{"formula": "trigonal AlGaP2", "sg": "P3m1", "xc": "PBEsol", "formation energy from the elements [eV atom⁻¹]": -0.5}
{"formula": "Ti4InP3", "sg": "P63/mmc", "xc": "r2SCAN", "formation energy from the elements [eV atom⁻¹]": -1.0}